DFT results

ScPtCu [Cmcm] by r2SCAN -> interband ε2 (0.5 eV) 102, interband ε2 (0.75 eV) 51, interband ε2 (1 eV) 40, interband ε2 (1.25 eV) 36, interband ε2 (1.5 eV) 19, interband ε2 (2 eV) 14